Calculated properties

Within derived from HSE06, and from the study of doping limits (r2SCAN, against HSE06's band edges), defect chalcopyrite CdAl₂Te₄ is found to have a width of the Fermi-level window between the doping limits of 1.60 eV.